Simulation summary

When BeZnSe2 in Cc is calculated with HSE06 hybrid DFT, the energy relative to the Cm ordering is 0.046 meV per atom.